DFT results

formula  symmetry  system  functional  remark  result  expt.
Pt5Al(010) slab  Cmmm, orthorhombic  5.8 Å film  MEAM (force field)  -  E_surf 2.33 J/m^2  -
Au3Ag2  P4/m  (110) surface, 18.0 Å film  EAM (force field)  -  E_surf 1.12 J/m^2  -
hexagonal La2O3  P-3m1  -  B1WC  -  computed largest gap near E_F 5.152 eV; computed electronic gap between occupied and empty levels 5.152 eV  band gap = 6.0 eV (approximate)
MgNbCo2  -  (110) film, about 9 Å thick, with Rh for the outermost Co  r²SCAN  -  N(E) within ~0.2 eV of E_F 0.694 states/eV per atom  -
Mg2Ir5AlB2  P4/mbm, tetragonal  point defect C_{i}^×, 40-atom cell  HISS  -  N(E) within ~0.4 eV of E_F 0.159 states/eV per atom  -
ZrNbFe2P2  Pmn21, orthorhombic  -  HSE  doubtful: it includes the strain energy of another functional's geometry  ΔH_f -0.65 eV per atom  -
TaTiNb4Ge4  P4/m, tetragonal  -  rMS-RPBEl  -  N(E) within ~0.4 eV of E_F 0.498 states/eV per atom  -
Nb2C  P-3m1, trigonal  point defect Al_{Nb}, 1 in 18  HSE03  -  N(E) within ~0.4 eV of E_F 0.333 states/eV per atom  -
Mn2FeAl  F-43m, cubic  -  r2SCAN+rVV10  doubtful: a reported test of magnetic order or of stability may not show what is said of it  maximum spin magnetic moment on a single atom 3.491 Bohr magnetons  -
Ag2HgSiSe4(100) slab  I-42m, tetragonal  5.8 Å film  HSE  -  average nearest-neighbour interatomic distance 2.359 angstrom; geometric slab thickness excluding atomic radii 5.716 angstrom; shortest nearest-neighbor distance 2.197 angstrom  -
Ga2SSe2  Cc, monoclinic  point defect V_{S}^×, 30-atom cell  evGW0@r2SCAN  -  computed largest gap near E_F 2.850 eV; computed electronic gap between occupied and empty levels 2.850 eV  -
Ta2O5  Pmmn, orthorhombic  point defect Sb_{Ta}, 12.5% Sb  HSEsol  -  computed largest gap near E_F 3.641 eV; computed electronic gap between occupied and empty levels 3.641 eV  undoped Ta2O5 (phase not stated): band gap = 4.2 eV (300 K)
Bi4Fe8SO17  Pm, monoclinic  -  GGA-PBEsol  not the ground state; doubtful: the moment doesn't fit the electron count, so bands are partly filled on this k-mesh  N(E) within ~0.4 eV of E_F 0.595 states/eV per atom; DOS spin polarization near E_F -44.82 %; maximum spin magnetic moment on a single atom 3.608 Bohr magnetons  -
Ca2Ni12P7  P-6, hexagonal  point defect S_{P} (9-fold site), 1 in 14  GGA-PBEsol  -  substitution energy 0.42 eV  -
YHf4Co5(101) slab  P4/mmm, tetragonal  9.2 Å film  MACE-MPA-0 (machine-learned potential)  -  E_surf 2.00 J/m^2  -
CaSc2O4  I41/amd, tetragonal  point defect P_{O}, 1 in 16  LAK  -  total spin magnetic moment of the cell 1 Bohr magnetons; maximum spin magnetic moment on a single atom 0.328 Bohr magnetons  -
Zr6Al2P  P-62m, hexagonal  -  r²SCAN  -  ΔH_f -0.68 eV per atom  -
ordered Ga0.6Al0.4P0.4Sb0.6(11-20) slab  R3m, rhombohedral  4.1 Å film  HSE  -  electron affinity (EA) 3.48 eV  -
ilmenite CoMnO3  -  -  r2SCANh  -  computed largest gap near E_F 1.659 eV; computed electronic gap between occupied and empty levels 1.659 eV; maximum spin magnetic moment on a single atom 2.671 Bohr magnetons  -
MoMn2Ga(110) slab  Fm-3m, cubic  8.2 Å film  r²SCAN  doubtful  average nearest-neighbour interatomic distance 2.602 angstrom; geometric slab thickness excluding atomic radii 6.694 angstrom; shortest nearest-neighbor distance 2.537 angstrom  -
Mo3Cr4(110) slab  I4/mmm, tetragonal  10.5 Å film  GGA-PBEsol  -  E_surf 3.10 J/m^2  -
ordered Hf1.5Zr0.5Al  P-3m1, trigonal  -  PET-OMAD-S (machine-learned potential)  -  transverse sound velocity v_t of the polycrystalline aggregate 2.447 km/s; Θ_D (elastic) 301.1 K  -
Co3NiCu10  C2, monoclinic  -  GGA-PBEsol  -  mass density 9.350 g/cc; average nearest-neighbour interatomic distance 2.463 angstrom; unit cell dimension a 4.351 angstrom; lattice parameter b 17.50 angstrom; lattice constant c 4.351 angstrom; cell angle beta (conventional cell) 111.0 deg  -
LuTeH  P-6m2  (11-20) surface, 7.7 Å film  HISS  -  computed E_g^dir 2.452 eV  -
Ba2ZnNAs  P21/m, monoclinic  -  r2SCAN+D3(BJ)-ATM+SOC  -  effective mass of electrons 0.73 m_0  -
Pd5Al3  P63/mcm  neutral Xe interstitial, 32-atom cell, Al-rich  r²SCAN  -  defect formation energy 7.00 eV  -
L12 TiPt3  -  point defect Pd_{Ti}, 1 in 8  LDA (VWN)  doubtful  N(E) within ~0.4 eV of E_F 0.602 states/eV per atom  -
CsMo3S3(0001) slab  P63/m, hexagonal  8.8 Å film  GGA-PBEsol  -  electron affinity (EA) 4.04 eV  -
TiCu2Ge  P4/mmm  -  PBEsol+DMFT  -  largest lasting magnetic moment of any d shell in the paramagnetic regime 0.190 Bohr magnetons; maximum instantaneous local moment of a d shell 1.656 Bohr magnetons  -
ordered Mo0.25W0.75Rh2  Cm, monoclinic  -  HSE  doubtful: it includes the strain energy of another functional's geometry  ΔH_f -0.31 eV per atom  -
Ti2TaMo3(11-20) slab  P3m1, trigonal  6.8 Å film  HSEsol  -  N(E) within ~0.2 eV of E_F 0.742 states/eV per atom  -
Fe4Co3  I4/mmm, tetragonal  -  EAM (force field)  -  volume 11.4 Å³/atom  -